Computed values

crystal & symmetry & functional & mass per unit volume [g/cc] & decomposition energy ΔE$_{d}$ (compound minus competing phases) [meV/atom] \\
\hline
Bi$_{2}$MgMnO$_{6}$ & R3, #146 & r2SCAN+U & 8.24 & 11 \\